Calculated properties

| compound | symmetry | case | theory | result |
|---|---|---|---|---|
| AgBiF4 | P4/mmm, no. 123 | - | PBEsol | static relative permittivity 25.7 |
| Ag15In4Bi | P4/mmm, no. 123 | neutral vacancy on the silver sublattice (site 3 of 6), 40-atom cell, μi = μi(pure element) | r2SCAN | defect formation enthalpy ΔHf 0.60 eV |
| NaBa4B3N6 | Im-3m, no. 229 | neutral nitrogen self-interstitial, 28-atom host supercell | TASK | total spin magnetic moment of the cell 1 Bohr magnetons; highest spin magnetic moment among all atomic sites 0.348 Bohr magnetons |
| Sr2AgAuO4 | C2/m, no. 12 | - | MS0 | theoretical width of the largest electronic gap close to EF 1.672 eV; theoretical energy gap between occupied and unoccupied states 1.672 eV |
| Ta2VO6(010) surface | C2/m, no. 12 | t_film = 3.7 Å | PBEsol | net magnetic moment μ 0.33 Bohr magnetons per atom |
| cobalt(II) telluride (CoTe) | P4/nmm, no. 129 | - | rVV10 | volume per atom 21.9 A^3/atom |
| BaSrNCl | R3m | - | TASK | theoretical energy band gap 2.68 eV |
| SnPtO4 | I4_1md, no. 109 | - | HISS | theoretical width of the largest electronic gap close to EF 3.771 eV; theoretical energy gap between occupied and unoccupied states 3.771 eV |
| Pd3NiSe4 | P42/m | Sb substituting for Pd (site 1 of 2), 1 in 12 | HSE06 | density of states within about 0.4 eV of the Fermi energy 0.167 states/eV per atom |
| LaAgGeTe3 | P2_1/m, no. 11 | substitutional antimony impurity at the tellurium site (next to 3 Ge and 2 La), 1 out of 12 | r2SCAN | total spin magnetic moment of the cell 0.991 Bohr magnetons; highest spin magnetic moment among all atomic sites 0.227 Bohr magnetons |
| YbNi2Si2 | I4/mmm, no. 139 | - | HSE06 | theoretical energy band gap 0.00 eV |
| Cd4Zn4S3Se5 | P3m1, no. 156 | - | PBEsol | elastic stiffness coefficient c13 41.36 GPa; elastic stiffness coefficient c33 113.1 GPa; elastic stiffness coefficient c44 16.55 GPa; VRH Poisson's ratio 0.348 |